MS-PBEl run on cubic Cs1 F6 Fr1 Pb2 (space group Fm-3m) (remark: doubtful: the cell and its end members may not have kept one structure) finished: energy of mixing from FrPbF3 and CsPbF3 in the Pm-3m structure = 0.058 meV/atom